Calculations on tetragonal (P42/nmc) ZrO2 with Al on 3.12% of the cation sites and F on 1.56% of the anion sites (stress-free, one quasi-random Zr31AlO63F cell) with r2SCAN+rVV10 (remark: not checked against measurements) yield a shortest edge of the pseudocubic cell of 5.077 Å, a middle edge of the pseudocubic cell of 5.077 Å and a longest edge of the pseudocubic cell of 5.200 Å. Calculations on *SiF2 → *SiF + *F on TaSi2(10-12) (Si-terminated) with harmonic transition-state theory on RPBE//rev-vdW-DF2 (remark: the surface itself rearranges) yield a log10 of the forward rate constant in s⁻¹ (200 °C) of 5.5, a log10 of the forward rate constant in s⁻¹ (300 °C) of 6.6, a log10 of the forward rate constant in s⁻¹ (400 °C) of 7.4, a log10 of the backward rate constant in s⁻¹ (300 °C, per site at unit coverages) of 5.9 and a log10 of the reaction probability per collision from the gas (300 °C) of 0.0. Calculations on an extra Cl atom in amorphous Ta36Si14N50 (mean over cells, most stable site half filled in equilibrium with ideal Cl2 gas) with RPBE on rescaled r2SCAN geometries (remark: not checked against measurements; a most stable site has a host atom moved to another place, and a lower one may have been missed; the glass itself settled at a site, which makes this unsure; a learned potential made the glass) yield a log10 of the gas pressure in bar (25 °C) of -1.2, a log10 of the gas pressure in bar (100 °C) of 0.8 and a log10 of the gas pressure in bar (400 °C) of 4.4. With HSE06 + Boltzmann transport with a constant relaxation time, we obtain for thallium molybdenum telluride (TlMo3Te3) in P63/m, no. 176 (structure optimized with r2SCAN) (remark: the same calculation in r2SCAN missed its lab check on Hall coefficients for a constant mean free path; without dispersion, so weakly bound layers or chains may lie too far apart; its Fermi surface is small, so slight doping could change this greatly; this method found a gap on its coarse mesh, which may be false; a component's sign depends on the scattering that is assumed; so anisotropic that a polycrystal's value can lie far from the mean; numerically unsure, as it hardly conducts in one direction) an ordinary weak-field Hall coefficient at 295 K (negative if electron-like) (field along a) of 20.7 ×10⁻¹⁰ m³/C, an ordinary weak-field Hall coefficient at 295 K (negative if electron-like) (field along c) of -1720 ×10⁻¹⁰ m³/C and an ordinary weak-field Hall coefficient at 295 K (negative if electron-like) (averaged over directions) of -561 ×10⁻¹⁰ m³/C. With CCSD(T)//PBE0-D3(BJ), we obtain for the gas-phase reaction Hacac → CH3CCC(CH3)O + H2O (Hacac: acetylacetone (enol)) (remark: not checked against measurements) a reaction enthalpy at 298 K of 169.3 kJ/mol. Calculations on the H_i–V_O complex in rutile SnO2 in P42/mnm, no. 136 (charge +1, C2v symmetry, local vibrational mode: the 3rd highest of 3) with PBEsol at r2SCAN's lattice (remark: the H fills the vacancy; may lie within the host's longitudinal optical band) yield a harmonic wavenumber of 720 cm-1. With rev-vdW-DF2, we obtain for CHCHCCHCHC adsorbed on W(110) a shortest bond from adsorbate C to surface W of 2.03 Å and a longest C-C bond length within the adsorbate of 1.50 Å. With ωB97M-V/SMD//B3LYP-D4 with no outer waters, we obtain for [CrCl3(OH)(H2O)2]⁻(aq) (geometry: octahedral, multiplicity: 4) a HOMO energy of -9.312 eV, a LUMO energy (may be a diffuse state) of 0.136 eV, a continuum solvation energy of -313.8 kJ/mol and a dipole moment (about the center of mass) of 12.21 D. Calculations on 1,3-diisopropylimidazol-2-ylidene adsorbed on Cu (111), bare (A = 1.48 nm² per cell) with rev-vdW-DF2//r2SCAN+rVV10 (remark: this method missed its lab check on desorption) yield a molecular adsorption energy (negative if bound) of -1.95 eV. With transition-state theory on optB88-vdW//r2SCAN+rVV10, we obtain for the reaction Mo(cht)(CO)3 → Mo(cht)(CO)2* + CO (Mo(cht)(CO)3 = tricarbonyl(cycloheptatriene)molybdenum) at a full inhibitor layer of butylphosphonic acid (bound by BuPO3H2 + OH* → PC4H10O3* + H2O; 5.4 per nm²) on amorphous Al2O3 with 7.2 OH per nm² (1.11 nm² cell, gas at 10 Pa) (remark: not checked against measurements; from a constrained structure, not a true saddle; one patch of a glass that a learned potential made; the reference layer relaxed to a lower form; the slab has a lower form; with estimated vibrations) a log10 of the rate constant of the reaction from the adsorbed state in s⁻¹ (250 °C) of -123.0. With r2SCAN+rVV10 with HSE06 band edges, we obtain for In_W in 2H-WSe2 (optimal growth conditions for doping, In at -1.68 eV and W at -1.83 eV on a chemical-potential scale where the pure elements are 0) (remark: not checked against measurements) a formation energy with Fermi level at valence band top (charge +1) of 3.80 eV, a formation energy with Fermi level at valence band top (charge 0) of 3.68 eV, a formation energy with Fermi level at valence band top (charge -1) of 4.31 eV, a formation energy with Fermi level at valence band top (charge -2) of 5.42 eV, a formation energy with Fermi level at valence band top (charge -3) of 6.95 eV and a formation energy with Fermi level in mid gap of 3.56 eV. Calculations on the reaction Ti(N(CH3)2)2(C2H4)Cl* → Ti(N(CH3)2)2Cl* + C2H4* on Al-terminated γ-TiAl(110) with r2SCAN+rVV10//rev-vdW-DF2 (remark: the same calculation in rev-vdW-DF2 missed its lab check; the energy of spin polarization is rev-vdW-DF2's; the program warned about an electronic state; the slab's lower magnetic state isn't used) yield an activation barrier from the adsorbed reactant of 0.74 eV. Calculations on MoH* → Mo* + H* on Mo(321) with harmonic transition-state theory on optB88-vdW//rev-vdW-DF2 (remark: the same calculation in rev-vdW-DF2 missed its lab check on barriers) yield a log10 of the forward rate constant in s⁻¹ (200 °C) of 11.8, a log10 of the forward rate constant in s⁻¹ (300 °C) of 12.0, a log10 of the forward rate constant in s⁻¹ (400 °C) of 12.2 and a log10 of the backward rate constant in s⁻¹ (300 °C, per site at unit coverages) of 11.1. With r2SCAN-D4//ωB97X-D3(BJ), we obtain for the gas-phase ion-pair formation e⁻ + B(CH2SiMe3)Cl2 → B(CH2SiMe3)Cl⁺ + Cl⁻ + e⁻ (remark: not checked against measurements) a thermochemical threshold energy at 0 K of 7.66 eV. Calculations on an O vacancy holding one H (charge 0; as H on metal; the missing O was bonded to 2 In and 1 Ga; nearest metals In at 1.9 Å, In at 2.0 Å, Ga at 2.7 Å, In at 3.4 Å and In at 3.6 Å) in amorphous In-Ga oxide (In:Ga = 2:1) with HSE06 on r2SCAN geometries (remark: not checked against measurements; a learned potential made the glass; it may ionize in a larger cell; this form is never the stable one in HSE06) yield a standard deviation of the whole ESR pattern from In, Ga and H hyperfine splittings of 95.1 mT, a standard deviation of the whole ESR pattern from In, Ga and H hyperfine splittings (without the nucleus that adds most) of 32.5 mT and a participation ratio of the spin (as a share of a cell of about 180 atoms) of 0.030. Calculations on the reaction Rh(acac)3* + H* → Rh(acac)2* + Hacac* on Rh(211) (Hacac: acetylacetone (enol), acac: acetylacetonate) with rev-vdW-DF2 (remark: this method puts whole depositions too far uphill) yield a reaction energy (each species adsorbed separately) of -2.03 eV.